## double perovskite lanthanum zinc titanate(0 0 1), top layer a half layer of La2O2, then 2 O, ZnTi, 2 O, La2O2 and 2 O, from the bulk band edges
DFT-HSE06 results
electron affinity: 0.0 eV

## InIrSe3(0001) (R-3), top layer a half layer of In, then 3 Se, from the bulk band edges
DFT-HSE06 results
electron affinity: 4.4 eV

## TlFe2S2(0 4 1) (Cmcm), top layer a half layer of Tl, then S, from the bulk band edges
DFT-r2SCAN results
electron affinity: 3.6 eV

## β-Ni2As2O7 (C2/m), (110) surface, ending in 2 O over Ni, from the bulk band edges
r2SCAN+U results
electron affinity: 4.6 eV

## 14H-silicon carbide(10-11) (P3m1), top layer SiC (out of Si3C3), then Si, C (out of SiC), Si (out of SiC), C, Si2C2 (out of Si3C3), Si, SiC, C, Si, C, SiC2 (out of Si2C2) and Si3C3, from the bulk band edges
DFT-HSE06 results
electron affinity: 3.3 eV
experimental value: SiC (4H, P63mc): electron affinity = 3.5 eV (300 K)

## AgMnSnS4(0 0 1) (Imma), top layer Ag, then 2 S, from the bulk band edges
DFT-r2SCAN results
electron affinity: 5.2 eV

## Sc(NH3)Br3(1 0 1) (P-1), top layer H, then H and Br, from the bulk band edges
DFT-HSE06 results
electron affinity: 3.0 eV

## K2Zn(NH2)4 (potassium tetraamidozincate) (P-1), (1 0 0) surface, top layer 3 H (out of 4 H), then a half layer of N, N, H (out of 4 H) and Zn, from the bulk band edges
DFT-HSE06 results
electron affinity: 1.6 eV

## Li2U3O7(PO4)2(1 0 3) (I41/amd), top layer O, then Li, UO3 (out of U2O5), O, P, O, UO2 (out of U2O5), O, OP and UO4, from the bulk band edges
DFT-r2SCAN results
electron affinity: 3.5 eV

## Ba3Ti2S7 (I4/mmm), (101) surface, ending in half a plane of Ba over S, from the bulk band edges
DFT-HSE06 results
electron affinity: 4.0 eV

## Cs2Al2As2O7(0 1 0) (Imm2), top layer AlO, then As, from the bulk band edges
DFT-r2SCAN results
electron affinity: 2.3 eV

## SnSe2 (tin diselenide) (R-3m), (01-18) surface, top layer Se (out of SnSe2), then SnSe (out of SnSe2) and SnSe2, from the bulk band edges
DFT-HSE06 results
electron affinity: 5.8 eV
experimental value: SnSe2 (P-3m1): electron affinity = 5.18 eV (n-type)

## Ge3O4 (Pbam), (110) surface, ending in Ge over O, from the bulk band edges
DFT-r2SCAN results
electron affinity: 3.4 eV

## ScRhTe(1 1 1) (F-43m), top layer a half layer of Te, then Sc, from the bulk band edges
DFT-r2SCAN results
electron affinity: 3.6 eV

## Sr5Nb4O15 (P-3c1), (10-10) surface, ending in O over Sr2NbO2, from the bulk band edges
DFT-r2SCAN results
electron affinity: 2.8 eV

## Ba2GeSe4(0 1 0) (P21/m), top layer Se, then Ba2GeSe2, from the bulk band edges
r2SCAN+rVV10 results
electron affinity: 3.8 eV

## Sc2S3 (scandium(III) sulfide) (R-3), (0001) surface, top layer a half layer of Sc, then 3 S, from the bulk band edges
DFT-HSE06 results
electron affinity: 2.3 eV

## KBi2CuS4 (Cmc21), (110) surface, ending in S over K, from the bulk band edges
DFT-r2SCAN results
electron affinity: 3.7 eV

## SrPO3F (P21/c), (001) surface, ending in O over OF, from the bulk band edges
DFT-r2SCAN results
electron affinity: 1.2 eV

## Cu(IO3)2 (copper(II) iodate) (P21/m), (1 0 3) surface, top layer I, then IO3 (out of Cu2I2O6), 2 O, I, O (out of 3 O), Cu2IO3 (out of Cu2I2O6), 2 O, O and I, from the bulk band edges
r2SCAN+rVV10 results
electron affinity: 3.5 eV

## Y6ZrO12 (R-3), (21-31) surface, ending in 2 O (out of 3 O) over O, 2 O, Y, Y, Y2Zr, Y, Y, 2 O, O, 3 O and 3 O, from the bulk band edges
DFT-r2SCAN results
electron affinity: 5.3 eV

## Sr(NO3)2 (strontium nitrate) (Pa-3), (1 1 1) surface, top layer 3 O, then 3 O and 3 N, from the bulk band edges
DFT-r2SCAN results
electron affinity: 4.4 eV

## BaSr3Zr4O12 (Pm), (010) surface, ending in BaSrO2 over O, from the bulk band edges
DFT-HSE06 results
electron affinity: -0.4 eV

## Sr2Bi2O7 (Imma), (001) surface, ending in half a plane of O over half a plane of Sr2Bi2, half a plane of O and O, from the bulk band edges
DFT-r2SCAN results
electron affinity: 5.6 eV